DFT results

amorphous SiO2 surface with 4.1 OH groups per square nanometer, reaction O-H* + SiMe2Cl2 → O-SiMe2Cl* + HCl (first ligand exchange), 1.45 nm² cell / transition-state theory on HSE06-D3(BJ)//r²SCAN+rVV10 with a ωB97M-V cluster correction (remark: r2SCAN+rVV10 missed its lab check on barriers; one patch of a glass that a learned potential made) / log10 of the rate of crossing the barrier in s⁻¹ (from the gas at 1 Torr, per free site, 200 °C) -5.5 / log10 of the rate of crossing the barrier in s⁻¹ (from the gas at 1 Torr, per free site, 300 °C) -4.4 / log10 of the rate of crossing the barrier in s⁻¹ (from the gas at 1 Torr, per free site, 400 °C) -3.7 / log10 of the rate constant of crossing the barrier in s⁻¹ (from the adsorbed state, 100 °C) -7.1 / log10 of the rate constant of crossing the barrier in s⁻¹ (from the adsorbed state, 200 °C) -3.2 / log10 of the rate constant of crossing the barrier in s⁻¹ (from the adsorbed state, 300 °C) -0.6
Si(100)-(2×1) with H-Si-Si-H surface dimers, reaction Si-H* + VOCl3 → Si-VOCl2* + HCl (ligand exchange on a hydrogen-ended surface), 1.18 nm² cell / transition-state theory on HSE06-D3(BJ)//r²SCAN+rVV10 (remark: not checked against measurements) / log10 of the rate of crossing the barrier in s⁻¹ (from the gas at 1 Torr, per free site, 100 °C) -8.5 / log10 of the rate of crossing the barrier in s⁻¹ (from the gas at 1 Torr, per free site, 200 °C) -6.4 / log10 of the rate of crossing the barrier in s⁻¹ (from the gas at 1 Torr, per free site, 300 °C) -5.0 / log10 of the rate of crossing the barrier in s⁻¹ (from the gas at 1 Torr, per free site, 400 °C) -4.0 / log10 of the rate constant of crossing the barrier in s⁻¹ (from the adsorbed state, 100 °C) -3.4 / log10 of the rate constant of crossing the barrier in s⁻¹ (from the adsorbed state, 200 °C) 0.0